Computed values

formula	system	functional	remark	transition level above valence band of amorphous InGaZnO4 (+1/0) [eV]
an O vacancy with added H near the interface of amorphous SiO2 on amorphous InGaZnO4 (model 2)	5.7 Å into the amorphous SiO2 from interface 1	HISS	one site in one model; one charge is only metastable; the same calculation in HSE06 missed its lab check	3.75